Calculated properties

We ran PBEsol on the (111) surface of diamond-cubic Ge (space group Fd-3m) (16.4 Å film, hydrogen-capped) and found that its nucleus-to-nucleus film thickness excluding hydrogen atoms is 13.85 Å and its minimum pair distance r$_{min}$ (H atoms omitted) is 2.450 Å.
When a neutral Si vacancy (site 2 of 2) in GeSi3O8 (space group P2/m) (48-atom cell) is calculated with LDA (remark: doubtful: the moment doesn't fit the electron count, so bands are partly filled on this k-mesh), the total spin magnetic moment of the cell is 2.533 μB and the maximum local spin moment is 0.300 μB.
We ran PBE+D3(BJ) on Si6C5Ge (space group Pmm2) and found that its density of electronic states g(E) within roughly 0.4 eV on either side of the Fermi level is 0.081 states/eV per atom.
When a SnPtS$_{4}$(110) slab (space group No. 74) (7.6-Å-thick slab) is calculated with PBE0@PBE, the ionization potential is 6.8 eV.
When a Mo$_{3}$InSe$_{3}$(0001) slab (space group No. 176) (11.2-Å-thick slab) is calculated with PBEsol, the electron work function is 4.5 eV.
When GeBi$_{2}$S$_{2}$Te$_{2}$ (space group No. 160) is calculated with LDA, the formation energy per atom is -0.3 eV/atom.
When a sheet of Bi3SbTe6 (space group Pm) (1 layer) is calculated with LDA, the ionization potential is 5.4 eV.
We ran LDA on a tantalum nitride(10$\bar{1}$0) slab (space group No. 194) (10.1-Å-thick slab) and found that its density of electronic states g(E) within roughly 0.2 eV on either side of the Fermi level is 0.293 states/eV per atom.
When Zr$_{4}$Mo$_{4}$S$_{15}$Br (space group No. 156) is calculated with vdW-DF-C09 (remark: doubtful), the density of electronic states g(E) within roughly 0.4 eV on either side of the Fermi level is 0.260 states/eV per atom.
When the (100) surface of NbV (space group Cmmm) (8.0 Å film) is calculated with PBE, the electron work function is 3.6 eV.
When Au$_{4}$In$_{4}$Sn$_{3}$Sb (space group No. 6) is calculated with PBEsol, the density of electronic states g(E) within roughly 0.4 eV on either side of the Fermi level is 0.379 states/eV per atom.
When In$_{3}$Al$_{2}$GaZn$_{3}$O$_{12}$ (space group No. 8) is calculated with MACE-MPA-0 (machine-learned potential), the mean atomic volume is 12 Å3/atom.
We ran PBEsol on a neutral H interstitial defect in TlInTe$_{5}$ (space group No. 82) (28-atom simulation cell) and found that its calculated energy separation between the highest filled and lowest empty states is 0.000 eV.
We ran PET-OMat-S (machine-learned potential) on Ca on the Cs site in cesium cadmium fluoride (space group No. 166) (+3% biaxial strain in the (111) plane (indexed on the ordered cell), 1 in 8) and found that its substitution energy E$_{sub}$ is -1.2 eV.
We ran optB88-vdW on a neutral Ta-on-Nb antisite (site 1 of 3) in TaNb5N6 (space group Pmm2) (24-atom cell, from the pure elements) (remark: doubtful: it includes the strain energy of another functional's geometry) and found that its formation energy is 0.0 eV.
We ran PET-OMAD-S (machine-learned potential) on the (100) surface of rutile WO2 (space group P42/mnm) (7.5 Å film) and found that its surface energy σ is 1.7 J/m^2.